Calculated properties

Calculations on Ag2Te (Pmmn, no. 59) with r2SCAN yield an interband ε2 (3 eV) of 11 and an interband ε2 (5 eV) of 9.1.
Calculations on Ba2PdPt4Sn3 (P-4m2) with r2SCAN yield an interband ε2 (0.5 eV) of 73, an interband ε2 (0.75 eV) of 33, an interband ε2 (1 eV) of 29, an interband ε2 (1.25 eV) of 20, an interband ε2 (1.5 eV) of 14 and an interband ε2 (2 eV) of 15.
Calculations on LaIrIn4 (Pmma, no. 51) with r2SCAN yield an interband ε2 (3 eV) of 16 and an interband ε2 (5 eV) of 7.8.
Calculations on HfNbZn6 (P4/mmm, no. 123) with r2SCAN yield an interband ε2 (3 eV) of 13 and an interband ε2 (5 eV) of 14.
Calculations on ScSeS (P21, no. 4) with r2SCAN yield an interband ε2 (3 eV) of 9.0 and an interband ε2 (5 eV) of 7.9.
With r2SCAN, we obtain for Au4InP10 (R3m, no. 160) an interband ε2 (3 eV) of 15 and an interband ε2 (5 eV) of 12.
Calculations on Hf3ZnAl3 (C2/m, no. 12) with r2SCAN yield an interband ε2 (3 eV) of 15 and an interband ε2 (5 eV) of 10.
With r2SCAN, we obtain for Ca2LaIr9 (R-3m, no. 166) an interband ε2 (3 eV) of 16 and an interband ε2 (5 eV) of 8.2.
Calculations on CaFeB (P4/nmm, no. 129) with r2SCAN+rVV10 yield an interband ε2 (3 eV) of 6.2 and an interband ε2 (5 eV) of 4.8.
With r2SCAN, we obtain for Mg2IrSi2 (P4/mbm) an interband ε2 (3 eV) of 12 and an interband ε2 (5 eV) of 12.
Calculations on Ni2RuInC (P4/mmm) with r2SCAN yield an interband ε2 (0.5 eV) of 15, an interband ε2 (0.75 eV) of 21, an interband ε2 (1 eV) of 21, an interband ε2 (1.25 eV) of 31, an interband ε2 (1.5 eV) of 24 and an interband ε2 (2 eV) of 17.
Calculations on Hf3Nb2In3 (Immm, no. 71) with r2SCAN yield an interband ε2 (3 eV) of 16 and an interband ε2 (5 eV) of 8.7.
With r2SCAN, we obtain for Mg3Ni20B6 (Fm-3m) an interband ε2 (0.5 eV) of 93, an interband ε2 (0.75 eV) of 99, an interband ε2 (1 eV) of 51, an interband ε2 (1.25 eV) of 34, an interband ε2 (1.5 eV) of 31 and an interband ε2 (2 eV) of 17.
Calculations on BiRh2Se2 (P21/m, no. 11) with r2SCAN yield an interband ε2 (0.5 eV) of 42, an interband ε2 (0.75 eV) of 33, an interband ε2 (1 eV) of 28, an interband ε2 (1.25 eV) of 26, an interband ε2 (1.5 eV) of 22 and an interband ε2 (2 eV) of 19.
Calculations on Ba5AuBi2O (P4/mmm, no. 123) with r2SCAN+rVV10 yield an interband ε2 (0.5 eV) of 2.7, an interband ε2 (0.75 eV) of 0.87, an interband ε2 (1 eV) of 1.4, an interband ε2 (1.25 eV) of 5.2, an interband ε2 (1.5 eV) of 6.6 and an interband ε2 (2 eV) of 7.2.
Calculations on NbPd6Ag (P4/mmm) with r2SCAN yield an interband ε2 (0.5 eV) of 21, an interband ε2 (0.75 eV) of 21, an interband ε2 (1 eV) of 26, an interband ε2 (1.25 eV) of 29, an interband ε2 (1.5 eV) of 39 and an interband ε2 (2 eV) of 40.